Calculated properties

compound & space group & method & energy of formation [eV per atom] \\
\hline
Cl6 K1 Ru1 Tl2 & Pmmn & r²SCAN+rVV10 & -1.3 \\
C2 Cr3 Ga2 Ta1 & P3m1 & DFT-r2SCAN & -0.2 \\